Simulation summary

| compound | symmetry | system | functional | remark | result |
|---|---|---|---|---|---|
| Mo(110) with half a monolayer of O adsorbed at three-fold hollows in a (2×1) pattern | - | C atom (bonded to 2 H, C and I) of intact adsorbed EtI, surface coverage 0.89 nm⁻² | r2SCAN+rVV10 | - | d(C–H) 1.09 Å; internuclear distance of the carbon-carbon bond 1.50 Å; d(C–I) 2.20 Å; height relative to the topmost heavy atom of the surface before adsorption 2.6 Å |
| Ir(111) with a quarter monolayer of O adsorbed at fcc hollows in a (2×2) pattern | - | C atom (in C14H17Ru; bonded to 3 H and C) of the adsorbed product of the step Ru(EtCp)2 → C14H17Ru* + H* (Ru(EtCp)2 dissociates at a C-H bond of an ethyl's CH3), surface coverage 0.98 nm⁻² | r2SCAN+rVV10 | the product may have lower forms | d(C–H) 1.09 Å; internuclear distance of the carbon-carbon bond 1.52 Å; height relative to the topmost heavy atom of the surface before adsorption 2.8 Å |
| alpha-quartz silica | P3$_2$21 | C$_\text{Si}$–H$_\text{i}$ complex, charge state -1, C1 symmetry | HSE06 at r2SCAN's lattice | - | length of the defect's C-H bond 1.091 Å |
| OH-terminated m-HfO$_2$($\bar{1}$11) (terminal OH: 2.3 nm⁻², bridging OH: 2.3 nm⁻²) | - | C atom (in C4H11HfN2; bonded to 2 H, N and Hf) of the adsorbed product of the step O-Hf(NMe2)3* → O-Hf(NMe2)(NMeCH2)* + HNMe2 (earlier: Hf(NMe2)4 binds at O-H and loses NMe2 as HNMe2), surface coverage 0.76 nm⁻² | r2SCAN+rVV10 | the product may have lower forms | d(C–H) 1.09 Å; d(C–N) 1.48 Å; d(C–Hf) 2.22 Å; height relative to the topmost heavy atom of the surface before adsorption 1.6 Å |
| clean Ru(0001) surface | - | C atom (in C8H8O2Ru; bonded to H, 2 C and Ru; one of 4 alike) of reacted tricarbonyl(1,3-cyclohexadiene)ruthenium (split into C8H8O2Ru (on Ru) and CO (on Ru)), surface coverage 0.99 nm⁻² | r2SCAN+rVV10 | other products may be lower | d(C–H) 1.08 Å; min. C-C bond distance 1.41 Å; max. C-C bond distance 1.51 Å; d(C–Ru) 2.23 Å; height relative to the topmost heavy atom of the surface before adsorption 4.1 Å |
| clean Rh(111) surface | - | C atom (in C2H5Zn; bonded to 2 H, C and Zn) of the adsorbed product of the step ZnEt2 → ZnEt* + Et*, surface coverage 1.01 nm⁻² | r2SCAN+rVV10 | the product may have lower forms | d(C–H) 1.09 Å; internuclear distance of the carbon-carbon bond 1.53 Å; d(C–Zn) 1.96 Å; height relative to the topmost heavy atom of the surface before adsorption 3.9 Å |
| bare amorphous InGaZnO4 | - | C atom (bonded to 3 H and In; C-In 2.16 Å) of intact adsorbed (3-dimethylaminopropyl)dimethylindium, coverage 0.86 per nm² | r2SCAN+rVV10 | one small patch, and a learned potential made the glass; partly dissociated, with a bond stretched by over 18%; at best metastable, as a reacted form is lower | d(C–H) 1.09 Å; height relative to the topmost heavy atom of the surface before adsorption 2.5 Å |
| clean W(110) surface | - | C atom (bonded to H, 2 C and Ru, and to W of the surface; one of 2 alike) of intact adsorbed Ru(EtCp)2, surface coverage 0.88 nm⁻² | r2SCAN+rVV10 | partly dissociated, with a bond stretched by over 18% | d(C–H) 1.09 Å; min. C-C bond distance 1.47 Å; max. C-C bond distance 1.53 Å; d(C–Ru) 2.27 Å; adsorbate–substrate bond distance d(C–W) 2.41 Å; height relative to the topmost heavy atom of the surface before adsorption 2.5 Å |